DFT results

At the DFT-PBEsol level, GaIn₂Te₃ (P-3m1, trigonal) shows a formation energy of -0.27 eV per atom.
At the DFT-PBE level, SnSi₂C₃ (P3m1, trigonal) (remark: doubtful: it includes the strain energy of another functional's geometry) shows a formation energy of 0.66 eV per atom.
At the DFT (LDA) level, MoReO₆ (P4/mmm, tetragonal) shows a formation energy of -2.11 eV per atom.
At the PET-OMAD-S (machine-learned potential) level, WNb₂TaSi₄ (R3m, rhombohedral) (remark: doubtful: it relaxed to a cell whose proportions differ from the given one's by over 8%) shows a formation energy of -0.05 eV per atom.
According to DFT-r2SCAN, La2BiAl3O9 (P-3m1) has a formation energy of -3.14 eV per atom.
At the LAK level, WZr₃N₄ (P-6m2, hexagonal) (remark: doubtful: it includes the strain energy of another functional's geometry) shows a formation energy of -1.27 eV per atom.
According to SevenNet-l3i5 (machine-learned potential), Bi4SSeTe4 (C2/m) (remark: doubtful: it includes the strain energy of another functional's geometry) has a formation energy of -0.29 eV per atom.
According to DFT-r2SCAN, Cr3NiPb4 (P-3m1) has a formation energy of 0.32 eV per atom.
At the WC level, SnHgLiSb₂ (P-4m2, tetragonal) shows a formation energy of -0.10 eV per atom.
According to MACE-MPA-0 (machine-learned potential), BiInBa (P6₃/mmc, hexagonal) has a formation energy of -0.54 eV per atom.
According to DFT-PBE, Sn₁₃Fe₄Dy₇ (P4/m, tetragonal) has a formation energy of -0.42 eV per atom.
According to PET-OMat-S (machine-learned potential), TaC (P63mc) has a formation energy of -0.10 eV per atom. In experiments on TaC (cubic face-centered, Fm-3m), the formation enthalpy is -34 kcal/mol.
At the PBE+D3(BJ) level, Hf₂S₃Se (P3m1, trigonal) shows a formation energy of -1.60 eV per atom.
According to PBE+U, RhEuBC (P4₁, tetragonal) has a formation energy of -0.12 eV per atom.
At the PET-MAD-S 1.6 (machine-learned potential) level, a sheet of MoS₂ shows a formation energy of -0.80 eV per atom.
At the DFT-PBE level, Zn₃HgSe₂Te₂ (P3m1, trigonal) shows a formation energy of -0.42 eV per atom.
At the rSCAN level, CuTlO (Cmcm, orthorhombic) (remark: doubtful: it includes the strain energy of another functional's geometry) shows a formation energy of -0.50 eV per atom.
According to MACE-MPA-0+D3(BJ) (machine-learned potential), AlGa₂YO₆ (R3, rhombohedral) has a formation energy of -2.73 eV per atom.
According to DFT-r2SCAN, RuCdP₂ (R3m, rhombohedral) has a formation energy of 0.00 eV per atom.
At the MS2 level, MoZr₂SnS₈ (P3m1, trigonal) (remark: doubtful: it includes the strain energy of another functional's geometry) shows a formation energy of -1.06 eV per atom.
At the DFT (LDA) level, MgPbSeTe (P3m1, trigonal) shows a formation energy of -0.59 eV per atom.
According to MACE-MPA-0 (machine-learned potential), AuNaO (Cmme, orthorhombic) has a formation energy of -0.82 eV per atom.
According to DFT-PBEsol, a sheet of VSSe (remark: doubtful: it includes the strain energy of another functional's geometry) has a formation energy of -0.81 eV per atom.
According to MACE-MPA-0 (machine-learned potential), ZrSi₃O₈ (P3m1, trigonal) has a formation energy of -2.96 eV per atom.
According to DFT-PBEsol, Ba2TiRuO6 (P4/mmm) (remark: doubtful: it includes the strain energy of another functional's geometry) has a formation energy of -2.54 eV per atom.
At the PW91 level, PdZrGeSi (Pm, monoclinic) (remark: doubtful: it includes the strain energy of another functional's geometry) shows a formation energy of -0.45 eV per atom.
At the DFT-PBE level, TiHf₂Se₆ (Immm, orthorhombic) shows a formation energy of -0.86 eV per atom.
At the PBEsol+D3 level, Zn₄MgS₄Se (R3m, rhombohedral) shows a formation energy of -0.91 eV per atom.
At the DFT-PBEsol level, LaScAl2O6 (P-3m1) shows a formation energy of -3.20 eV per atom.
At the SevenNet-l3i5 (machine-learned potential) level, Cd₂Sb₂O₇ (Fd-3m, cubic) shows a formation energy of -1.35 eV per atom.
According to DFT-PBEsol, cubic perovskite BiBaO₃ has a formation energy of -1.83 eV per atom.
According to AM05, Hf3Ti3Al6C10 (P-3m1) (remark: doubtful: it includes the strain energy of another functional's geometry) has a formation energy of -0.53 eV per atom.